Computed values

ordered InAs<sub>0.75</sub>P<sub>0.25</sub> (space group P-43m), under biaxial strain of +2.4% in the (001) plane by PET-OMat-S (machine-learned potential) → cell volume per atom 29.5 Å³/atom